DFT results

2×1-reconstructed Si$_{0.5}$Ge$_{0.5}$(100) with one H on each dimer atom, modified by H-to-Cl replacement at 1.6 per nm², recoil ejection of SiCl from the surface, one run with SiCl recoiling as a unit at an initial 8.05 eV along the outward normal, bound to the surface by 3 Si–Ge bonds, its Si starting 1.94 Å below the uppermost atom, 1.22 nm² supercell at 0 K by r2SCAN molecular dynamics → maximum restoring force on SiCl 4.18 eV/Å, outward normal displacement Δz of SiCl at the force maximum 1.00 Å, SiCl desorption angle, measured from the normal as it comes clear 47 degrees, translational kinetic energy of SiCl parallel to the surface at the moment of escape 0.40 eV, ro-vibrational KE of SiCl upon detachment from the surface 0.03 eV, total kinetic energy of the slab atoms at the moment the SiCl comes clear 0.62 eV